DFT results

## SrPtZn in No. 187, Hg$_\text{Zn}$ center, 1 in every 8 substituted
DFT (r2SCAN) results
electronic density of states near the Fermi level (within about 0.4 eV): 0.379 states/eV per atom

## Ba$_{2}$TaNbO$_{6}$ in No. 225
DFT-PBEsol results
electronic density of states near the Fermi level (within about 0.4 eV): 0.254 states/eV per atom
VRH shear modulus G: 99.56 GPa
VRH Young's modulus: 253.6 GPa
c$_{11}$: 356.9 GPa
c$_{12}$: 101.2 GPa
c$_{44}$: 84.15 GPa

## TiAg2Al9 in P4/mmm
HISS results
electronic density of states near the Fermi level (within about 0.4 eV): 0.325 states/eV per atom

## Nb$_{2}$CuAl$_{3}$ in No. 194, Pd$_\text{Cu}$ center, 16.7% Pd-doped
DFT-PBEsol results
electronic density of states near the Fermi level (within about 0.4 eV): 0.377 states/eV per atom

## CrB-type ScSi in Cmcm
BLYP results
electronic density of states near the Fermi level (within about 0.4 eV): 0.569 states/eV per atom

## MgMnIn4Se8 in R3m, Bi substituting for Se (next to 3 In and 1 Mg), 1 in 16
DFT-PBEsol results
remark: not the ground state
electronic density of states near the Fermi level (within about 0.4 eV): 0.241 states/eV per atom
degree of spin polarisation around E$_{F}$: 49.51 %
M$_{tot}$ per cell: 8.85 μ_B
max. atomic spin moment m$_{s}$: 4.076 μ_B

## V$_{2}$Sn$_{2}$S$_{5}$Se$_{3}$ in No. 6
vdW-DF2 results
electronic density of states near the Fermi level (within about 0.4 eV): 0.537 states/eV per atom
degree of spin polarisation around E$_{F}$: 54.11 %
max. atomic spin moment m$_{s}$: 0.981 μ_B

## La$_{2}$Ir$_{4}$InGa$_{3}$ in No. 115, Pb$_\text{In}$ center, 1 in every 4 substituted
HISS results
electronic density of states near the Fermi level (within about 0.4 eV): 0.339 states/eV per atom

## Hf2Nb3C5 in C2/m, Ta substituting for Nb (site 1 of 2), 1 in 9
r²SCAN+SOC results
electronic density of states near the Fermi level (within about 0.4 eV): 0.277 states/eV per atom

## Zr$_{3}$SSe$_{3}$Te$_{2}$ in No. 156, Nb$_\text{Zr}$ center (site 3 of 3), 1 in every 12 substituted
rMS-RPBEl results
electronic density of states near the Fermi level (within about 0.4 eV): 0.310 states/eV per atom

## Y$_{2}$HfP$_{3}$ in No. 139, Hf$_\text{Y}$ (q = 0) center, supercell of 30 atoms
DFT-PBEsol results
electronic density of states near the Fermi level (within about 0.4 eV): 0.290 states/eV per atom

## La$_{3}$Ni$_{2}$Au$_{2}$ in No. 2
DFT (r2SCAN) results
electronic density of states near the Fermi level (within about 0.4 eV): 0.723 states/eV per atom

## Co$_{2}$AlSi$_{2}$ in No. 164, Ge$_\text{Si}$ center, 1 in every 18 substituted
r²SCAN+rVV10 results
electronic density of states near the Fermi level (within about 0.4 eV): 0.322 states/eV per atom

## LiTcF$_{6}$ in No. 225
r²SCAN+D3(BJ)-ATM results
remark: doubtful: the average over energy may be far from the value at the Fermi level itself, and can even change the other way
electronic density of states near the Fermi level (within about 0.4 eV): 0.996 states/eV per atom

## Ta2CS2, Nb substituting for Ta in a sheet, 1 in 14
rev-vdW-DF2 results
electronic density of states near the Fermi level (within about 0.4 eV): 0.272 states/eV per atom

## ScPd$_{5}$Te in No. 123, V$_\text{Sc}$ (q = 0) center, supercell of 28 atoms
hybrid DFT (HSE06) results
electronic density of states near the Fermi level (within about 0.4 eV): 0.265 states/eV per atom

## TaCo$_{2}$Al in No. 225, Sb$_\text{Co}$ center, 1 in every 16 substituted
OFR2 results
electronic density of states near the Fermi level (within about 0.4 eV): 0.458 states/eV per atom
degree of spin polarisation around E$_{F}$: -7.21 %
M$_{tot}$ per cell: 17.43 μ_B
max. atomic spin moment m$_{s}$: 1.199 μ_B

## Ti$_{5}$MoBi$_{2}$ in No. 139
DFT (r2SCAN) results
electronic density of states near the Fermi level (within about 0.4 eV): 0.858 states/eV per atom

## Y4Zn3Ga in R-3m, Er substituting for Y (next to 1 Ga and 7 Zn), 25% Er
DFT-PBEsol results
electronic density of states near the Fermi level (within about 0.4 eV): 1.283 states/eV per atom
degree of spin polarisation around E$_{F}$: -38.92 %
M$_{tot}$ per cell: 2.6 μ_B
max. atomic spin moment m$_{s}$: 2.500 μ_B

## Zr$_{4}$RuPd in No. 123
MS2 results
electronic density of states near the Fermi level (within about 0.4 eV): 0.784 states/eV per atom

## fluorite-type PtSn$_{2}$, Cr$_\text{Pt}$ center, 1 in every 8 substituted
DFT (LDA) results
electronic density of states near the Fermi level (within about 0.4 eV): 0.361 states/eV per atom
M$_{tot}$ per cell: 2.711 μ_B
max. atomic spin moment m$_{s}$: 2.291 μ_B

## FeCoNiB$_{3}$ in No. 6, V$_\text{Co}$ (q = 0) center (site 1 of 2), supercell of 48 atoms
DFT (r2SCAN) results
remark: doubtful
electronic density of states near the Fermi level (within about 0.4 eV): 0.408 states/eV per atom
degree of spin polarisation around E$_{F}$: -5.47 %
M$_{tot}$ per cell: 10.17 μ_B
max. atomic spin moment m$_{s}$: 1.871 μ_B

## 1T-PtSe$_{2}$ in No. 164
r²SCAN+D3(BJ) results
electronic density of states near the Fermi level (within about 0.4 eV): 0.221 states/eV per atom

## UCuAs$_{2}$ in No. 129, Ni$_\text{Cu}$ center, 1 in every 8 substituted
DFT-PBEsol results
electronic density of states near the Fermi level (within about 0.4 eV): 1.517 states/eV per atom
degree of spin polarisation around E$_{F}$: 74.12 %
M$_{tot}$ per cell: 16.49 μ_B
max. atomic spin moment m$_{s}$: 1.833 μ_B

## Ni$_{3}$Cu$_{3}$S$_{8}$ in No. 166, Li$_\text{Cu}$ center (6-fold site), 1 in every 6 substituted
DFT (r2SCAN) results
electronic density of states near the Fermi level (within about 0.4 eV): 0.575 states/eV per atom

## LaLuCr$_{2}$CSi$_{2}$ in No. 63
hybrid DFT (HSE06) results
electronic density of states near the Fermi level (within about 0.4 eV): 0.367 states/eV per atom
enthalpy of mixing ΔH$_{mix}$ from the I4/mmm end members La$_{2}$Cr$_{2}$CSi$_{2}$ and Lu$_{2}$Cr$_{2}$CSi$_{2}$: 24.37 meV per atom

## Au3O4 in P21/c
DFT-PBEsol results
electronic density of states near the Fermi level (within about 0.4 eV): 0.382 states/eV per atom
VRH shear modulus G: 28.97 GPa
VRH Young's modulus: 77.78 GPa
Voigt-Reuss-Hill Poisson ratio ν$_{VRH}$: 0.342
polycrystalline longitudinal sound velocity: 3.280 km s⁻¹
transverse acoustic velocity v$_{T}$ in polycrystalline form: 1.605 km s⁻¹

## TiNbAl$_{4}$ in No. 6
DFT-PBEsol results
electronic density of states near the Fermi level (within about 0.4 eV): 0.441 states/eV per atom

## Ce2Pt2In in P4/mbm
HSE12s results
remark: doubtful: the average over energy may be far from the value at the Fermi level itself, and can even change the other way
electronic density of states near the Fermi level (within about 0.4 eV): 0.827 states/eV per atom

## YTaN2 in Pnma, La substituting for Y, 1 in 8
hybrid DFT (HSE06) results
electronic density of states near the Fermi level (within about 0.4 eV): 0.121 states/eV per atom

## La$_{4}$RhPd in No. 124, V$_\text{La}$ (q = 0) center, supercell of 24 atoms
DFT (r2SCAN) results
electronic density of states near the Fermi level (within about 0.4 eV): 1.032 states/eV per atom

## B11 TiAu in No. 129, Na$_\text{Ti}$ center, 1 in every 16 substituted
DFT-PBEsol results
electronic density of states near the Fermi level (within about 0.4 eV): 0.724 states/eV per atom